When CuAu-ordered Al<sub>0.5</sub>Ga<sub>0.5</sub>As (P-4m2, #115) (-1.5% biaxial strain in the (110) plane) is calculated with DFT (PBE), the out-of-plane strain ε<sub>⊥</sub> for the (110) orientation is 1.315 %. When collapsed tetragonal Ca122 (-0.8% biaxial strain in the (110) plane) is calculated with DFT (PBEsol), the out-of-plane strain ε<sub>⊥</sub> for the (110) orientation is 0.433 %. When Ba2RuNbO6 (P4/mmm) (+3% biaxial strain in the (110) plane) is calculated with DFT (PBEsol), the out-of-plane strain ε<sub>⊥</sub> for the (110) orientation is -2.080 %. When PdCo<sub>2</sub>Fe (P4mm, #99) (+2.4% biaxial strain in the (110) plane) is calculated with DFT (PBE), the out-of-plane strain ε<sub>⊥</sub> for the (110) orientation is -3.058 %. When LaPdGa6 (P4/mmm) (-2.4% biaxial strain in the (110) plane) is calculated with DFT (PBE), the out-of-plane strain ε<sub>⊥</sub> for the (110) orientation is 3.213 %. We ran DFT-LDA on SnTiBa<sub>2</sub>O<sub>6</sub> (P4/mmm, #123) (-1% biaxial strain in the (110) plane) and found that its out-of-plane strain ε<sub>⊥</sub> for the (110) orientation is 0.638 %. When Al<sub>2</sub>CuNi (P4/mmm, #123) (-1.5% biaxial strain in the (110) plane) is calculated with DFT (PBE), the out-of-plane strain ε<sub>⊥</sub> for the (110) orientation is 1.044 %. We ran DFT (PBE) on AlNaSi (P4/nmm, #129) (-0.5% biaxial strain in the (110) plane) and found that its out-of-plane strain ε<sub>⊥</sub> for the (110) orientation is 0.372 %. When La<sub>3</sub>Si<sub>2</sub> (P4/mbm, #127) (-1% biaxial strain in the (110) plane) is calculated with DFT (PBE), the out-of-plane strain ε<sub>⊥</sub> for the (110) orientation is 1.085 %. We ran DFT (PBE) on PbAgLaSb (P4/nmm, #129) (+1.5% biaxial strain in the (110) plane) and found that its out-of-plane strain ε<sub>⊥</sub> for the (110) orientation is -1.150 %. When ordered Hf<sub>0.5</sub>Ti<sub>0.5</sub>O<sub>2</sub> (I-4m2, #119) (+1.5% biaxial strain in the (110) plane) is calculated with DFT-LDA, the out-of-plane strain ε<sub>⊥</sub> for the (110) orientation is -1.815 %. When tetragonal BaTiO3 (P4mm) (+3% biaxial strain in the (110) plane) is calculated with DFT (PBE), the out-of-plane strain ε<sub>⊥</sub> for the (110) orientation is -1.333 %.